First-principles data

Ca3PBrCl2 in P4/mmm, tetragonal; PET-MAD-S 1.6+D3(BJ) (machine-learned potential); formation energy per atom: -2.31 eV/atom
TlNaBi2Ti4O12 in Amm2; mBEEF (remark: doubtful: it includes the strain energy of another functional's geometry); formation energy per atom: -2.53 eV/atom
TaGeSb in P4/nmm, tetragonal; RPA@r2SCAN; formation energy per atom: -0.28 eV/atom
ZrMo3Se2Te6 in P3m1; revTPSS (remark: doubtful: it includes the strain energy of another functional's geometry); formation energy per atom: -0.50 eV/atom
Cd2HfZrN4 in Imma, orthorhombic, Imma ordered phase, 62% dissimilar pairs; DFT-HSE06 (remark: doubtful: it includes the strain energy of another functional's geometry); formation energy per atom: -0.67 eV/atom
SnGeSi10 in P3m1; DFT-PBEsol; formation energy per atom: 0.06 eV/atom
SrLi2Se2 in C2/c, monoclinic; PET-OMat-S (machine-learned potential); formation energy per atom: -1.48 eV/atom
In3Al2P5 in R3m; PET-OMat-S (machine-learned potential); formation energy per atom: -0.36 eV/atom
In4GaScAs6 in Pmm2, orthorhombic; vdW-DF (remark: doubtful: it includes the strain energy of another functional's geometry); formation energy per atom: -0.34 eV/atom
Mo4S5Se2Te in P3m1, trigonal; DFT (LDA) (remark: doubtful: it includes the strain energy of another functional's geometry); formation energy per atom: -0.90 eV/atom
BaTiSe3 in Pm-3m, cubic; TM; formation energy per atom: -1.52 eV/atom
CaZn3O4 in Cm, monoclinic; LAK (remark: doubtful: it includes the strain energy of another functional's geometry); formation energy per atom: -2.06 eV/atom
Pb2HgSSe2 in I4mm; DFT-PBEsol; formation energy per atom: -0.36 eV/atom
Zr2PtNi3Si4 in P-4m2; SCAN (remark: doubtful: it includes the strain energy of another functional's geometry); formation energy per atom: -0.95 eV/atom
CoIrCuZn in F-43m, cubic; PET-OMat-S (machine-learned potential); formation energy per atom: 0.04 eV/atom
IrNi3Ge2Si2 in Amm2, orthorhombic; DFT (LDA) (remark: doubtful: it includes the strain energy of another functional's geometry); formation energy per atom: -0.36 eV/atom
RuFe3Zn4 in P4/mmm, tetragonal; PET-OMat-S (machine-learned potential); formation energy per atom: 0.10 eV/atom
Ti4FeC2N3 in R3m, rhombohedral; revTPSS (remark: doubtful: it includes the strain energy of another functional's geometry); formation energy per atom: -1.11 eV/atom
BaHfS3 in R-3, rhombohedral; DFT-PBEsol; formation energy per atom: -1.84 eV/atom
IrNiCuAl in Pmmm, orthorhombic; DFT-PBEsol; formation energy per atom: -0.38 eV/atom
Nb4ZrSTe9 in Cm; rVV10; formation energy per atom: -0.53 eV/atom
MnNiSe2O8 in P-3m1, trigonal; MS2 (remark: not the ground state; doubtful: it includes the strain energy of another functional's geometry); formation energy per atom: -0.90 eV/atom
Sr2Ta2O7 in Cmcm, orthorhombic; WC (remark: doubtful: it includes the strain energy of another functional's geometry); formation energy per atom: -3.27 eV/atom
InAl3N3As in P3m1, trigonal; MACE-MPA-0 (machine-learned potential); formation energy per atom: -0.66 eV/atom
RaMgSbH in P3m1, trigonal; SCAN+rVV10; formation energy per atom: -0.80 eV/atom
GeSnC in P-3m1; optB88-vdW (remark: doubtful: it includes the strain energy of another functional's geometry); formation energy per atom: 0.63 eV/atom
BaVSbO6 in P312, trigonal; DFT (LDA) (remark: doubtful: it includes the strain energy of another functional's geometry); formation energy per atom: -2.48 eV/atom
Tl2Te5 in C2/m, monoclinic; PET-MAD-S 1.6 (machine-learned potential); formation energy per atom: -0.19 eV/atom
Cu2SnSiH12 in P-1, triclinic; DFT-PBEsol; formation energy per atom: 0.27 eV/atom
D0a NbPt3; SOGGA; formation energy per atom: -0.70 eV/atom
Ti2InAl in P4/mmm, tetragonal; vdW-DF3-opt2 (remark: doubtful: it includes the strain energy of another functional's geometry); formation energy per atom: -0.30 eV/atom
SrAlBr6 in Fm-3m, cubic; DFT (LDA); formation energy per atom: -1.43 eV/atom